1. isolated slab with 8 metal-atom layers built from bulk non-polar Pbcn Hf₀.₅Zr₀.₅O₂ in the (011) orientation, cations ordered in alternating Hf and Zr planes, 2 H₂O added to each face of the 38 Å² surface cell, Miller indices for a 4.9 × 5.7 × 5.2 Å cell: one-shot HSE06 on r²SCAN+rVV10 orbitals and geometries (remark: not checked against measurements; it may have no barrier to the lower form; sensitive to the arrangement of H; only metastable) Δ(E_vac − E_VBM) relative to the bare film (bulk VBM, mean of the two faces) -0.57 eV